Computed values

PBEsol run on rock-salt tantalum(IV) carbide [No. 225], Vac(Ta)-mediated W(Ta) diffusion, path: the lowest for long-range travel (remark: a rival form or path lies close; not checked against measurements) finished: Em(ΔV/V0 = -1.5%, hydrostatic strain) = 5.511 eV, Em(ΔV/V0 = +1.5%, hydrostatic strain) = 5.046 eV, migration energy at -2% biaxial strain in the (001) plane for the most favorable orientation = 5.427 eV, migration energy at +2% biaxial strain in the (001) plane for the most favorable orientation = 4.325 eV, migration energy at -1% strain under uniaxial stress along [100], most favorable orientation = 5.189 eV, migration energy at +1% strain under uniaxial stress along [100], most favorable orientation = 5.075 eV